Calculated properties

| crystal | case | theory | remark | base-10 logarithm of the per-site net rate in s⁻¹ at 150 °C, assuming no competing reactions | base-10 logarithm of the per-site net rate in s⁻¹ at 250 °C, assuming no competing reactions | base-10 logarithm of the per-site net rate in s⁻¹ at 350 °C, assuming no competing reactions |
|---|---|---|---|---|---|---|
| bare W(110) surface | reaction AlMe2(OiPr) → AlC4H10O* + CH3* (AlMe2(OiPr) = isopropoxodimethylaluminium) at a full inhibitor layer of butanethiol (bound by BuSH → C4H9S* + ½ H2; 6.1 per nm²), 1.48 nm² supercell, gas pressure 10 Pa | transition-state theory on optB88-vdW//r2SCAN+rVV10 | not checked against measurements; from a constrained structure, not a true saddle; the final products' energy is unknown; the inhibitors move aside, over an unknown barrier; the top may be a constrained point on the way into the layer; with estimated vibrations | -43.1 | -35.5 | -30.2 |